## gas-phase insertion TaH3Cp2 + SiF2 → TaH2(SiHF2)Cp2
r2SCAN-D4//ωB97X-D3(BJ) results
remark: the same calculation in ωB97M-V missed its lab check on transition metals' reaction enthalpies
reaction enthalpy at 298 K: -215.6 kJ/mol

## gaseous GaBr3(NHMe2), name: tribromo(dimethylamine)gallium
binary-encounter-Bethe (BEB) theory on G0W0 levels//ωB97X-D3(BJ) results
remark: not checked against measurements
electron-impact ionization rate coefficient (Maxwellian electrons, kT = 2 eV): 7.8e-16 m³/s
electron-impact ionization rate coefficient (Maxwellian electrons, kT = 3 eV): 6.2e-15 m³/s
electron-impact ionization rate coefficient (Maxwellian electrons, kT = 5 eV): 3.8e-14 m³/s
electron-impact ionization rate coefficient (Maxwellian electrons, kT = 10 eV): 1.8e-13 m³/s

## IrSi (iridium silicide) (space group Pnma), Hf diffusion via vacancies, Ir sublattice, paired with V_Ir, lattice parameters b < a < c
r²SCAN results
remark: not checked against measurements
solute-vacancy binding energy (positive if they attract): 0.37 eV

## rutile (TiO₂), Pd(Ti) center, charge +2, spin 1, about Cs symmetry, nucleus: Ti with 6 O at 1.81 to 2.14 Å, 2.14 Å from the atom with the most spin
HSE results
remark: a lower, rearranged state exists
net spin on the atom (in its Voronoi cell): -0.034 electrons
net s spin on the atom (in its PAW sphere): -0.002 electrons
net p spin on the atom (in its PAW sphere): -0.005 electrons
net d spin on the atom (in its PAW sphere): -0.031 electrons